Calculated properties

When Ge1 Hg1 Sr2 in Fm-3m, no. 225 is calculated with DFT (PBEsol), the optical reflectivity at a wavelength of 589 nm is 61.30 % and the real part of the complex refractive index at 589 nm is 2.706.

When TaNbPd6 in P21/m (at 8 GPa) is calculated with PET-MAD-S 1.6 (machine-learned potential), the volume per atom is 14.7 A^3/atom.

When Hf1 Nb1 Pb1 Ti1 in P4mm, no. 99 is calculated with PET-MAD-S 1.6 (machine-learned potential), the frequency of the lowest Γ-point optical mode (negative values denote imaginary frequencies) is 96.90 cm⁻¹.

We ran DFT (r2SCAN) on Fe3Si4 in C2/m (spins ferromagnetic) and found that its density of states within about 0.4 eV of the Fermi energy is 0.475 states/eV per atom, its DOS spin polarization near EF is -23.16 % and its max. atomic spin moment ms is 1.915 μB.